Simulation summary

AlN, +2% [11-20] uniaxial strain | HSE06@PBE | computed energy band gap: 5.2 eV; vs lab value: unstrained AlN (wurtzite, P63mc): band gap 6.0 eV (300 K)
PdNi (space group R-3m), -1% equibiaxial strain in (0001) | MEAM (force field) | average volume per atom: 13 Å3/atom
In3GaS6 (space group R3), (0001) in-plane biaxial strain of +3%, no out-of-plane cell relaxation | r2SCAN meta-GGA | average nearest-neighbor distance ⟨dNN⟩: 2.558 Å | distance from indium to the closest atom in its first coordination shell: 2.601 Å | longest In–neighbour distance in the first coordination sphere: 2.796 Å
Al4PAs3 (space group Amm2) | DFT-LDA | electron effective mass m*: 0.36 m0